Simulation summary

SOGGA11 run on Ga7As3Sb4 (R3) (remark: doubtful: it includes the strain energy of another functional's geometry) finished: enthalpy of formation = -0.1 eV/atom